Relaxed structures from a DFT study of the aqueous equilibrium [La(NO3)(H2O)7]²⁺ ⇌ [La(NO3)(OH)(H2O)6]⁺ + H⁺; ligand, in any protonation state: nitrate

They can include metastable forms and fragments. Learned potentials proposed many of the starting structures.

A dissolved species (11 H, 1 La, 1 N and 9 O atoms, charge +1, singlet), relaxed in B3LYP-D4 in a continuum of water:
22
pbc="F F F"
La -0.359 0.028 -0.2
O 0.947 -0.296 -2.573
N 0.975 -1.559 -2.613
O 0.446 -2.181 -1.653
O 1.499 -2.155 -3.555
O -2.422 -0.563 -1.145
O 1.323 2.113 -0.324
O -0.508 0.987 2.266
O -1.664 2.322 -0.446
O -0.933 -2.017 1.361
O 2.018 -0.853 0.64
H 1.105 2.8 -0.973
H -0.149 0.428 2.973
H -1.408 3.064 0.124
H -1.836 -2.038 1.715
H 2.162 -1.81 0.575
H -2.636 -1.481 -1.363
H -0.355 -2.168 2.126
H -2.63 2.26 -0.367
H -0.117 1.863 2.413
H 2.299 -0.613 1.536
H 2.242 1.869 -0.516

A dissolved species (13 H, 1 La, 1 N and 10 O atoms, charge +1, singlet), relaxed in B3LYP-D4 in a continuum of water:
25
pbc="F F F"
La -0.3 -0.078 0.045
O 0.676 -1.691 -1.838
N 1.764 -1.682 -2.476
O 2.616 -0.787 -2.236
O 1.986 -2.548 -3.329
O -1.647 -2.361 0.051
O 2.316 -0.402 0.584
O -0.042 -0.77 2.569
O -2.14 0.876 -1.151
O 1.016 1.479 -1.652
O 0.131 2.196 1.291
O -2.759 0.291 1.31
H -0.27 2.269 2.172
H -2.592 -2.276 0.255
H -2.107 1.682 -1.683
H 2.766 0.359 0.982
H -2.758 1.017 1.952
H 1.465 2.237 -1.245
H 0.8 -0.566 3.006
H 1.732 0.883 -1.952
H -0.731 -0.506 3.199
H 2.688 -0.481 -0.317
H -0.14 3.002 0.822
H -1.608 -2.867 -0.776
H -2.863 0.722 0.417

A dissolved species (9 H, 1 La, 1 N and 8 O atoms, charge +1, singlet), relaxed in B3LYP-D4 in a continuum of water:
19
pbc="F F F"
La -0.179 -0.069 -0.556
O 0.312 -2.733 -0.665
N 1.478 -2.694 -1.151
O 1.967 -1.553 -1.386
O 2.11 -3.722 -1.382
O -1.294 0.648 -2.432
O -2.054 -1.292 0.829
O 0.861 0.149 1.88
O 1.777 1.645 -0.894
O -1.319 2.024 0.535
H -1.72 1.406 -2.852
H 1.277 0.986 2.139
H -2.174 2.331 0.194
H 1.707 2.508 -0.456
H -1.82 -2.137 1.245
H 0.309 -0.106 2.636
H 2.675 1.331 -0.7
H -1.392 2.068 1.501
H -2.519 -0.787 1.515

A dissolved species (7 H, 1 La, 1 N and 7 O atoms, charge +1, singlet), relaxed in B3LYP-D4 in a continuum of water:
16
pbc="F F F"
La 0.064 -0.167 0.239
O -1.497 1.343 1.838
N -2.509 0.586 1.88
O -2.439 -0.499 1.236
O -3.512 0.891 2.518
O -0.63 -2.302 -1.112
O 1.449 2.064 0.308
O 0.374 0.515 -2.249
O 1.626 -1.302 1.466
H 2.544 -1.523 1.256
H 2.329 2.041 -0.101
H -0.018 -3.055 -1.14
H 0.711 -0.153 -2.868
H 0.874 1.325 -2.444
H -0.958 -2.204 -2.02
H 1.592 2.438 1.193

A dissolved species (11 H, 1 La, 1 N and 9 O atoms, charge +1, singlet), relaxed in B3LYP-D4 in a continuum of water:
22
pbc="F F F"
La -0.011 -0.085 -0.181
O 2.455 1.143 0.045
N 3.159 0.116 -0.151
O 2.552 -0.971 -0.368
O 4.389 0.167 -0.131
O 0.771 0.537 -2.61
O -2.204 0.203 1.475
O -2.013 -0.513 -1.85
O -0.798 -2.501 0.548
O -0.835 2.091 0.283
O 0.872 -0.27 2.314
H 1.588 1.058 -2.669
H -3.06 0.03 1.053
H 1.528 0.405 2.549
H -0.27 2.827 0.557
H -1.313 -2.544 1.37
H -2.876 -0.671 -1.436
H -0.092 -3.158 0.656
H 0.173 -0.187 2.982
H -2.169 0.186 -2.505
H 0.133 0.994 -3.18
H -1.978 1.143 1.25

A dissolved species (13 H, 1 La, 1 N and 10 O atoms, charge +1, singlet), relaxed in B3LYP-D4 in a continuum of water:
25
pbc="F F F"
La -0.104 0.275 0.221
O 0.595 -0.465 -2.298
N 1.024 -1.562 -2.739
O 1.305 -2.489 -1.931
O 1.171 -1.729 -3.955
O -0.618 -2.327 0.149
O 2.183 -1.102 0.369
O 0.228 -0.289 2.79
O -2.081 0.609 -1.081
O 1.573 2.04 -0.782
O -0.481 2.597 1.423
O -2.59 -0.018 1.394
H -1.27 2.639 1.987
H -1.521 -2.552 -0.124
H -2.24 0.167 -1.926
H 2.984 -0.582 0.199
H -2.881 0.739 1.925
H 1.826 1.864 -1.703
H 1.146 -0.284 3.102
H 1.314 2.975 -0.761
H -0.264 0.241 3.437
H 2.094 -1.702 -0.401
H -0.547 3.369 0.838
H -0.04 -2.627 -0.583
H -2.805 0.213 0.45

A dissolved species (9 H, 1 La, 1 N and 8 O atoms, charge +1, singlet), relaxed in B3LYP-D4 in a continuum of water:
19
pbc="F F F"
La -0.101 -0.408 -0.078
O 2.095 -1.245 -1.447
N 2.715 -1.782 -0.485
O 2.161 -1.747 0.65
O 3.811 -2.313 -0.647
O -1.689 -2.043 -0.133
O -0.062 -0.028 2.54
O -2.12 1.246 0.251
O -0.324 0.563 -2.509
O 0.954 2.028 0.178
H 0.091 0.05 -3.221
H -2.959 0.873 0.563
H -2.555 -2.465 -0.091
H 0.542 -0.605 3.034
H 0.752 2.522 0.988
H -0.917 -0.107 2.994
H -1.978 2.044 0.785
H -1.221 0.761 -2.826
H 0.806 2.656 -0.546

A dissolved species (7 H, 1 La, 1 N and 7 O atoms, charge +1, singlet), relaxed in B3LYP-D4 in a continuum of water:
16
pbc="F F F"
La -0.357 0.163 -0.45
O 0.651 -1.471 -2.309
N 1.288 -2.304 -1.597
O 1.263 -2.135 -0.349
O 1.904 -3.236 -2.111
O -2.918 -0.105 -0.11
O 2.041 0.898 0.262
O -0.446 0.043 2.158
O -0.467 2.298 -1.244
H 0.095 3.032 -1.523
H -3.24 -0.776 0.515
H 0.222 0.544 2.654
H 2.541 0.33 0.869
H -3.46 0.683 0.056
H 2.176 1.804 0.582
H -1.291 0.232 2.598

A dissolved species with 12 outer waters (35 H, 1 La, 1 N and 21 O atoms, charge +1, singlet), relaxed in B3LYP-D4 in a continuum of water:
58
pbc="F F F"
La -0.429 -0.305 -0.476
O -0.947 -0.817 -3.179
N -0.103 -1.734 -3.314
O 0.536 -2.087 -2.274
O 0.106 -2.276 -4.397
O -2.762 -1.037 -0.518
O 1.099 1.249 -1.986
O -0.123 1.362 1.508
O -1.717 1.958 -1.026
O -0.423 -2.417 1.066
O 2.082 -0.617 0.372
H 0.575 1.647 -2.72
H 0.311 1.092 2.344
H -1.407 2.699 -0.483
H -1.298 -2.448 1.512
H 2.697 -1.149 -0.188
H -3.034 -1.661 -1.207
H 0.255 -2.34 1.78
H -2.683 1.821 -0.795
H 0.385 2.12 1.135
H 2.587 0.205 0.597
H 1.917 0.847 -2.382
O 2.47 -4.086 -2.31
H 1.685 -3.499 -2.38
H 2.215 -4.774 -1.676
O 1.632 -1.871 2.804
H 1.191 -1.168 3.331
H 1.94 -1.405 1.993
O 1.38 3.079 0.014
H 1.281 4.001 -0.266
H 1.299 2.521 -0.801
O 3.284 0.059 -3.025
H 4.059 0.633 -3.11
H 3.562 -0.666 -2.415
O 0.252 0.214 4.038
H -0.727 0.214 3.966
H 0.46 0.649 4.878
O -2.401 0.467 3.046
H -2.634 -0.424 2.68
H -1.849 0.883 2.357
O -4.802 1.605 2.239
H -4.834 2.541 2.49
H -3.96 1.264 2.626
O 3.818 -1.98 -1.254
H 4.711 -2.18 -0.937
H 3.443 -2.831 -1.597
O -4.189 1.185 -0.477
H -4.438 1.353 0.46
H -3.749 0.28 -0.481
O -0.811 2.407 -3.598
H -1.293 2.348 -2.741
H -0.7 3.355 -3.762
O -2.993 -1.927 1.885
H -3.798 -2.435 2.059
H -3.026 -1.625 0.909
O 3.491 1.643 0.999
H 3.581 1.744 1.959
H 2.824 2.316 0.729

A dissolved species with 12 outer waters (35 H, 1 La, 1 N and 21 O atoms, charge +1, singlet), relaxed in B3LYP-D4 in a continuum of water:
58
pbc="F F F"
La -0.099 0.253 -0.422
O 0.823 0.247 -2.948
N 0.7 -0.974 -3.262
O 0.186 -1.74 -2.41
O 1.075 -1.385 -4.362
O -2.347 -0.206 -1.157
O 1.496 2.379 -0.549
O 0.518 0.863 2.103
O -1.522 2.427 0.056
O -0.734 -1.818 1.059
O 2.213 -1.095 -0.273
H 1.387 2.752 -1.46
H -0.125 0.43 2.715
H -1.105 3.005 0.728
H -1.513 -2.274 0.65
H 2.003 -2.044 -0.116
H -2.533 -1.159 -1.114
H -0.992 -1.532 1.969
H -2.416 2.149 0.373
H 0.431 1.835 2.209
H 2.653 -0.778 0.551
H 2.465 2.187 -0.441
O 1.196 -3.578 0.348
H 0.51 -3.021 0.794
H 1.627 -4.088 1.051
O 3.15 0.174 1.962
H 2.223 0.431 2.19
H 3.533 -0.223 2.758
O -0.64 -4.845 -1.298
H -0.758 -5.77 -1.037
H 0.087 -4.504 -0.723
O -3.84 0.224 3.05
H -4.493 -0.486 3.141
H -3.881 0.499 2.095
O -2.591 -3.121 -0.435
H -1.972 -3.816 -0.773
H -3.326 -3.602 -0.027
O 4.109 1.756 -0.144
H 4.23 1.089 -0.858
H 3.926 1.223 0.66
O -1.694 3.319 -2.546
H -2.178 2.62 -3.014
H -1.674 3.024 -1.604
O 0.403 3.574 1.63
H 0.939 3.349 0.829
H 0.743 4.411 1.976
O -3.804 1.068 0.491
H -3.289 0.491 -0.205
H -4.633 1.343 0.074
O -1.322 -0.631 3.437
H -2.27 -0.329 3.363
H -1.222 -1.017 4.32
O 4.051 -0.238 -2.113
H 3.389 -0.685 -1.532
H 4.81 -0.839 -2.142
O 0.986 3.165 -3.132
H 0.009 3.245 -2.998
H 1.1 2.268 -3.488

A dissolved species with 12 outer waters (37 H, 1 La, 1 N and 22 O atoms, charge +1, singlet), relaxed in B3LYP-D4 in a continuum of water:
61
pbc="F F F"
La 0.423 -0.446 0.291
O 2.446 -2.326 0.326
N 3.686 -2.228 0.554
O 4.082 -1.568 1.538
O 4.492 -2.793 -0.198
O -0.633 -2.702 -0.646
O 1.964 -0.085 2.524
O -0.349 -1.768 2.539
O -0.226 0.049 -2.015
O 2.631 0.622 -0.542
O 0.081 2.024 1.029
O -2.237 0.042 0.326
H -0.594 2.144 1.748
H -0.812 -3.379 0.053
H 0.407 -0.259 -2.685
H 2.253 0.855 2.562
H -2.383 0.993 0.2
H 2.575 1.517 -0.982
H 0.362 -1.463 3.128
H 3.291 0.716 0.161
H -1.179 -1.32 2.852
H 2.766 -0.599 2.285
H -0.104 2.695 0.324
H -1.473 -2.498 -1.102
H -2.565 -0.389 -0.503
O -0.141 3.776 -1.01
H -0.527 4.662 -0.949
H -0.555 3.335 -1.801
O 2.457 2.625 2.267
H 1.586 2.563 1.806
H 2.296 3.18 3.045
O 1.606 -3.029 -2.281
H 2.17 -2.863 -1.499
H 0.711 -2.997 -1.877
O -2.6 -0.378 2.994
H -3.436 -0.733 3.379
H -2.724 -0.322 2.02
O -4.879 -1.362 4.181
H -5.688 -0.88 3.943
H -5.068 -2.284 3.947
O 2.447 2.977 -1.791
H 1.608 3.38 -1.48
H 2.236 2.648 -2.698
O -0.895 2.28 -3.086
H -0.699 1.374 -2.641
H -1.779 2.215 -3.476
O -1.613 2.181 3.142
H -2.341 2.817 3.071
H -2.047 1.294 3.187
O -0.773 -4.292 1.553
H -0.635 -3.467 2.074
H -1.622 -4.648 1.855
O 1.649 1.925 -4.233
H 0.706 2.093 -4.017
H 1.75 0.957 -4.122
O -2.486 -1.212 -2.036
H -1.612 -0.71 -2.19
H -3.052 -1.059 -2.806
O 1.814 -0.923 -4.007
H 1.453 -1.257 -4.842
H 1.781 -1.698 -3.388

A dissolved species with 12 outer waters (37 H, 1 La, 1 N and 22 O atoms, charge +1, singlet), relaxed in B3LYP-D4 in a continuum of water:
61
pbc="F F F"
La 0.786 -0.665 -0.084
O 1.794 -2.302 -1.92
N 2.92 -2.359 -2.488
O 3.747 -1.428 -2.326
O 3.198 -3.331 -3.202
O -0.763 -2.721 -0.046
O 3.358 -0.887 0.532
O 0.939 -1.418 2.371
O -1.122 0.46 -1.081
O 2.094 0.783 -1.851
O 0.761 1.605 1.246
O -2.999 0.624 0.762
H 0.048 1.558 1.932
H -1.589 -2.531 0.467
H -0.952 1.372 -1.361
H 3.59 -0.031 0.96
H -2.528 0.996 1.535
H 2.486 1.651 -1.567
H 1.633 -1.057 2.976
H 2.839 0.194 -2.088
H 0.1 -1.429 2.891
H 3.826 -0.915 -0.32
H 0.542 2.379 0.67
H -1.053 -2.999 -0.952
H -2.296 0.585 0.04
O -1.511 -0.715 -3.353
H -1.428 -0.257 -2.441
H -2.378 -0.458 -3.702
O 2.968 3.197 -1.016
H 2.066 3.536 -0.796
H 3.28 3.757 -1.743
O -1.431 -3.333 -2.619
H -1.509 -2.403 -2.957
H -2.312 -3.72 -2.732
O 2.923 -0.393 3.964
H 3.178 0.362 3.383
H 2.586 0.014 4.777
O 0.35 3.718 -0.424
H -0.126 3.574 -1.286
H 0.03 4.563 -0.074
O -0.792 3.283 -2.834
H -0.37 2.528 -3.324
H -1.744 3.103 -2.858
O 0.457 1.174 -4.054
H -0.221 0.469 -3.953
H 1.085 1.008 -3.313
O -2.912 -1.984 1.456
H -3.064 -1.042 1.169
H -3.78 -2.447 1.415
O -1.487 -1.323 3.631
H -1.714 -1.764 4.462
H -2.105 -1.675 2.936
O -5.297 -3.39 1.376
H -6.071 -2.85 1.6
H -5.492 -3.736 0.491
O 3.371 1.441 1.988
H 2.435 1.651 1.742
H 3.869 2.27 1.927
O -1.329 1.331 2.982
H -1.389 0.426 3.374
H -1.497 1.952 3.707

A dissolved species with 12 outer waters (39 H, 1 La, 1 N and 23 O atoms, charge +1, singlet), relaxed in B3LYP-D4 in a continuum of water:
64
pbc="F F F"
La -0.552 -0.233 -0.653
O -1.747 0.49 -2.967
N -2.721 1.162 -3.386
O -2.988 1.181 -4.594
O -3.425 1.819 -2.573
O 1.105 -0.427 -2.781
O -0.119 2.267 2.043
O -2.781 1.088 -0.011
O -0.743 -0.455 1.808
O 0.387 -2.721 -0.821
O 1.925 -0.118 0.348
O 0.117 2.338 -0.678
O -2.531 -1.915 -0.843
H 0.625 -1.129 -3.275
H 1.907 -0.887 -2.457
H 0.737 2.352 2.518
H -0.33 1.298 2.042
H -2.709 1.909 0.531
H -3.079 1.393 -0.9
H -1.629 -0.402 2.193
H 1.36 -2.652 -0.967
H 0.257 -3.056 0.095
H 1.906 -0.389 1.294
H 2.501 0.694 0.349
H -0.603 2.934 -1.007
H 0.113 2.463 0.306
H -3.353 -1.596 -0.405
H -2.413 -2.835 -0.504
O -1.926 4.039 -1.355
H -2.529 3.446 -1.839
H -2.237 3.999 -0.425
O 1.551 -0.519 3.073
H 1.695 -1.336 3.572
H 0.596 -0.533 2.757
O -4.685 -0.776 0.501
H -4.076 0.001 0.469
H -4.684 -1.061 1.428
O 2.458 3.644 -1.289
H 1.578 3.218 -1.137
H 2.322 4.582 -1.087
O -2.23 -4.412 0.293
H -1.61 -4.069 0.978
H -3.037 -4.65 0.774
O 5.442 -3.184 -1.062
H 5.402 -3.991 -0.525
H 6.104 -2.631 -0.617
O -0.358 -3.12 1.797
H -0.503 -2.131 1.875
H 0.207 -3.378 2.54
O 2.405 2.07 3.177
H 2.213 1.11 3.311
H 2.693 2.413 4.036
O -2.434 3.46 1.344
H -1.589 3.181 1.773
H -3.021 3.757 2.053
O 3.576 2.003 0.622
H 3.236 2.708 0.023
H 3.25 2.217 1.522
O 2.96 -1.977 -1.332
H 3.848 -2.382 -1.201
H 2.823 -1.315 -0.615
O -0.412 -2.669 -3.519
H -0.254 -2.911 -2.583
H 0.01 -3.372 -4.035

A dissolved species with 12 outer waters (39 H, 1 La, 1 N and 23 O atoms, charge +1, singlet), relaxed in B3LYP-D4 in a continuum of water:
64
pbc="F F F"
La 0.002 0.278 -0.968
O -1.729 0.671 -3.055
N -1.781 1.236 -4.173
O -1.423 0.626 -5.199
O -2.212 2.407 -4.259
O 1.497 0.015 -3.056
O -0.347 2.47 2.156
O -2.055 1.588 0.216
O 0.277 0.045 1.464
O 0.939 -2.207 -0.81
O 2.456 1.062 -0.266
O 0.262 2.813 -1.584
O -2.02 -1.37 -0.949
H 1.097 -0.636 -3.685
H 2.437 -0.263 -2.924
H -0.609 2.48 3.106
H -0.054 1.515 1.971
H -1.585 2.067 0.943
H -2.362 2.28 -0.412
H -0.386 -0.516 1.888
H 1.923 -2.249 -0.814
H 0.695 -2.592 0.071
H 2.754 0.473 0.452
H 2.329 1.944 0.154
H -0.628 3.228 -1.603
H 0.747 3.245 -0.845
H -2.601 -1.411 -0.162
H -1.893 -2.264 -1.319
O -1.712 -2.052 2.929
H -2.361 -1.536 2.387
H -2.228 -2.751 3.358
O 0.118 -1.705 -4.692
H -0.546 -1.007 -4.87
H -0.29 -2.301 -4.024
O -1.057 2.195 4.825
H -0.915 1.217 4.872
H -2.005 2.319 4.98
O -0.789 -3.311 -2.583
H -0.74 -4.274 -2.664
H -0.052 -3.051 -1.976
O 1.64 3.514 0.699
H 2.105 4.298 1.026
H 0.951 3.277 1.375
O -0.486 -0.485 4.866
H -0.676 -0.91 5.716
H -0.951 -1.039 4.194
O 2.557 -0.994 1.905
H 1.63 -0.549 1.795
H 2.951 -0.643 2.716
O -3.34 -0.567 1.318
H -4.29 -0.453 1.466
H -3.003 0.297 0.973
O -2.44 3.511 -1.725
H -2.85 4.389 -1.728
H -2.498 3.17 -2.647
O 3.65 -2.136 -0.291
H 3.384 -1.738 0.577
H 4.108 -2.964 -0.084
O 0.572 -3.191 1.718
H -0.238 -2.812 2.127
H 1.297 -2.615 2.027
O 4.08 -0.787 -2.637
H 4.664 -0.025 -2.504
H 4.027 -1.229 -1.757
